compound; symmetry; system; functional; remark; result
rhombohedral Ni6AgS8; No. 148; neutral S_i, simulation box of 30 atoms; DFT-PBEsol; -; D(E) averaged from about 0.4 eV below to about 0.4 eV above EF 0.562 states/eV per atom
tetragonal UCoGa5; No. 123; Ir_Co, 1-in-4 replacement; r2SCAN+rVV10; -; D(E) averaged from about 0.4 eV below to about 0.4 eV above EF 0.734 states/eV per atom
Eu2Hf2O7; Fd-3m; -; DFT-r2SCAN; -; "D(E) averaged from about 0.4 eV below to about 0.4 eV above EF 0.200 states/eV per atom; spin polarisation in the vicinity of the Fermi level 97.29 %; largest atomic spin magnetic moment 6.067 Bohr magnetons"
monoclinic Zr10IrSb5; No. 5; Ta_Zr (site 4 of 6), 1-in-20 replacement; DFT-r2SCAN; -; D(E) averaged from about 0.4 eV below to about 0.4 eV above EF 0.706 states/eV per atom
orthorhombic PdAg3; No. 59; neutral Ag_Pd, simulation box of 32 atoms; HISS; -; D(E) averaged from about 0.4 eV below to about 0.4 eV above EF 0.209 states/eV per atom
Sr5Si2As; I4/mcm; neutral As interstitial, 32-atom cell; DFT-HSE06; -; D(E) averaged from about 0.4 eV below to about 0.4 eV above EF 0.172 states/eV per atom
trigonal InSb4Te7; No. 164; neutral In_Sb (site 1 of 2), simulation box of 36 atoms; rev-vdW-DF2; -; D(E) averaged from about 0.4 eV below to about 0.4 eV above EF 0.269 states/eV per atom
tetragonal Ba2PdAg3Bi4; No. 115; Mg_Ag (4-fold site), 16.7% Mg-doped; DFT-r2SCAN; doubtful; D(E) averaged from about 0.4 eV below to about 0.4 eV above EF 0.347 states/eV per atom
tetragonal SrIn6Ga2; No. 123; Pb_Ga, 1-in-8 replacement; DFT-HSE06; doubtful; D(E) averaged from about 0.4 eV below to about 0.4 eV above EF 0.373 states/eV per atom
orthorhombic RhIn5; No. 51; Pb_In (site 2 of 4), 1-in-20 replacement; DFT-HSE06; -; D(E) averaged from about 0.4 eV below to about 0.4 eV above EF 0.295 states/eV per atom
FeCo6Ge; P-6m2; neutral H interstitial, 24-atom cell; DFT-PBEsol; -; "D(E) averaged from about 0.4 eV below to about 0.4 eV above EF 1.200 states/eV per atom; spin polarisation in the vicinity of the Fermi level -37.19 %; net magnetic moment of the simulation cell (spin only) 29.91 Bohr magnetons; largest atomic spin magnetic moment 2.438 Bohr magnetons"
D019 Ti3Sn; No. 194; Ag_Sn, 16.7% Ag-doped; r2SCAN+D3(BJ); doubtful: the average over energy may be far from the value at the Fermi level itself, and can even change the other way; D(E) averaged from about 0.4 eV below to about 0.4 eV above EF 1.043 states/eV per atom
triclinic Sc6P2Te3S; No. 2; Se_P, 1-in-6 replacement; r2SCAN+SOC; -; D(E) averaged from about 0.4 eV below to about 0.4 eV above EF 0.461 states/eV per atom
hexagonal Mg6AuBi2; No. 189; neutral Au_Bi, simulation box of 27 atoms; DFT (LDA); -; D(E) averaged from about 0.4 eV below to about 0.4 eV above EF 0.326 states/eV per atom
CaCu2Al; R-3m; neutral H interstitial, 32-atom cell; DFT-PBEsol; -; D(E) averaged from about 0.4 eV below to about 0.4 eV above EF 0.426 states/eV per atom
Au2Cu4Sn5Bi; P3m1; neutral Sn vacancy (site 3 of 5), 36-atom cell; SOGGA; -; D(E) averaged from about 0.4 eV below to about 0.4 eV above EF 0.379 states/eV per atom
Zr2VSe6; R-3; -; r2SCAN+rVV10; -; "D(E) averaged from about 0.4 eV below to about 0.4 eV above EF 0.459 states/eV per atom; spin polarisation in the vicinity of the Fermi level 72.76 %; largest atomic spin magnetic moment 1.516 Bohr magnetons"
orthorhombic Mg2CuGa8; No. 65; In_Ga (site 1 of 3), 1-in-24 replacement; DFT (LDA); -; D(E) averaged from about 0.4 eV below to about 0.4 eV above EF 0.369 states/eV per atom
tetragonal Ta2Mo3; No. 139; Mo-site vanadium (14-fold site), 1-in-15 replacement; optB86b-vdW; -; D(E) averaged from about 0.4 eV below to about 0.4 eV above EF 0.632 states/eV per atom
rhombohedral SnGe11; No. 146; As_Ge (site 2 of 7), 1-in-44 replacement; HISS; -; D(E) averaged from about 0.4 eV below to about 0.4 eV above EF 0.132 states/eV per atom
orthorhombic ScZr7; No. 71; neutral O_i, simulation box of 24 atoms; DFT-HSE06; -; D(E) averaged from about 0.4 eV below to about 0.4 eV above EF 0.574 states/eV per atom
tetragonal SrScPt2Zn; No. 119; neutral Pt_i, simulation box of 25 atoms; DFT-r2SCAN; -; D(E) averaged from about 0.4 eV below to about 0.4 eV above EF 0.493 states/eV per atom
hexagonal CoMg7Zn; No. 174; -; DFT-PBEsol; -; "D(E) averaged from about 0.4 eV below to about 0.4 eV above EF 0.564 states/eV per atom; enthalpy of mixing ΔH_mix from the P-62m end members CoZn8 and CoMg8 -22.64 meV/atom"
triclinic SrAg8Ga4; No. 2; In_Ag (10-fold site), 1-in-16 replacement; HISS; -; D(E) averaged from about 0.4 eV below to about 0.4 eV above EF 0.246 states/eV per atom